Simulation summary

We ran ωB97M-V with measured sublimation enthalpies on the reaction Ru(MeCp)2(g) + CH3CH(CH3)OH(g) → Ru(s) + CH3C(CH3)O(g) + 4 CH3CCH(g) (remark: this method missed its lab check) and found that its heat of reaction at 298 K (ΔH) is 6.57 eV.
When the reaction MoO2F2(g) + SiH(CH3)3(g) → Mo(s) + SiF2(g) + 2 CO(g) + 7/2 H2(g) + CH3(g) is calculated with ωB97M-V with measured sublimation enthalpies (remark: this method missed its lab check), the heat of reaction at 298 K (ΔH) is 3.93 eV.
When the reaction Rh(CH2CHCHCH2)Cp(g) + 9 O2(g) → Rh(s) + 9 CO2(g) + 11/2 H2(g) is calculated with ωB97M-V with measured sublimation enthalpies (remark: this method missed its lab check), the heat of reaction at 298 K (ΔH) is -38.71 eV.